Simulation summary

Task: estimate the PET-OMAD-S (machine-learned potential) result for orthorhombic ZrWSi2 [Pmmm].
Answer: bulk modulus 168 GPa

Q: What does MACE-MPA-0 (machine-learned potential) give for trigonal Co4Cu3Al7 [P3m1]?
A: The elastic constant C44 is 55.05 GPa, the Poisson's ratio (Hill average) is 0.323, the longitudinal speed of sound in a polycrystal is 5.929 km/s, the transverse speed of sound in a polycrystal is 3.031 km/s and the elastic Debye temperature is 429.8 K.

Q: What does PET-OMAD-S (machine-learned potential) give for rhombohedral Sc6GaN7 [R-3m]?
A: The elastic constant C44 is 110.5 GPa, the Poisson's ratio (Hill average) is 0.225, the longitudinal speed of sound in a polycrystal is 8.736 km/s, the transverse speed of sound in a polycrystal is 5.207 km/s and the elastic Debye temperature is 774.4 K.

Q: What does PBEsol give for tetragonal TaRuRhAl [P4mm]?
A: The elastic constant C13 is 201.1 GPa, the elastic constant C33 is 308.0 GPa, the elastic constant C44 is 113.0 GPa, the Drude plasma energy (mean over directions) is 4.954 eV, the Drude plasma energy (in the basal plane) is 4.841 eV and the Drude plasma energy (along c) is 5.174 eV.

Q: What does PET-OMat-S (machine-learned potential) give for an isolated sheet of magnesium iodide (MgI2) (remark: without LO-TO splitting)?
A: The highest zone-center phonon frequency is 303 cm-1.

Task: estimate the PBE+SOC result for rhombohedral Sb [R-3m] (remark: doubtful).
Answer: density of states within about 0.4 eV of the Fermi level 0.174 states/eV per atom

Q: What does PBEsol give for rhombohedral ordered Sc2CTe0.5Se0.5 [R3m] (remark: doubtful)?
A: The mean electron effective mass is 0.66 m_e.

Task: estimate the PBE result for trigonal HfZrSnO6 [P3m1].
Answer: hole mass (harmonic mean over directions) 0.983 m_e